Compound & Symmetry & Method & Result \\
\hline
rhombohedral Li8IrO6 & R-3 & r²SCAN & avg. Bader vol. (Li) 2.8 Å3; avg. Bader vol. (Ir) 12.7 Å3; avg. Bader vol. (O) 15.0 Å3 \\
Nb3VRu & C2/m & r²SCAN & mean Bader charge on niobium atoms 0.29 e; mean Bader charge on vanadium atoms 0.43 e; mean Bader charge on ruthenium atoms -1.31 e \\